First-principles data

Task: estimate the DFT (PBEsol) result for tetragonal TiCoGa5 (No. 123) (at 12 GPa).
Answer: density of states N(E) averaged over approximately E_F ± 0.2 eV 0.373 states/eV per atom

Task: estimate the DFT-LDA result for monoclinic Fe3IrPt3Ni (No. 10).
Answer: density of states N(E) averaged over approximately E_F ± 0.2 eV 0.820 states/eV per atom, electron spin polarization in an energy window around E_F -24.85 % and largest local magnetic moment (spin contribution) 2.881 μ_B